Crystal  Symmetry  Case  Method  Valence band maximum below the vacuum level [eV]
SnSi3  Imm2  (010) surface, 19.8 Å film, hydrogen-capped  PBEsol  4.23